DFT results

According to TPSS, MgAl in C2/m has a density of states within about 0.2 eV of the Fermi level of 0.405 states/eV per atom.
According to PBE+U, EuIr4Rh4Co4 in I4/mmm has a largest spin moment on one atom of 6.620 μB.
At the PBEsol level, Sn2Pb3Si3 in Amm2 (+0.75% biaxial strain in the (001) plane) shows a volume of 31 Å³/atom.
At the rev-vdW-DF2 level, cinnabar (HgS) (+0.75% biaxial strain in the (11-20) plane) shows an energy relative to the unstrained cell of 0.379 meV/atom and a mean in-plane stress, positive in tension of 0.331 GPa.